Calculated properties

With HSE06, we obtain for a nearest-neighbor S_N–V_Ga pair in GaN (charge -1, spin 1/2, about C1 symmetry, nucleus: Ga with 4 N at 1.93 to 1.96 Å, 1.93 Å from the atom with the most spin) (remark: the isotropic part lacks core polarization) a smallest-magnitude principal value of the ⁶⁹Ga hyperfine tensor of -99.0 MHz, a gallium-69 hyperfine parameter along the principal axis of second-strongest coupling of -102 MHz and a ⁶⁹Ga principal hyperfine coupling constant (largest in magnitude) of -102 MHz.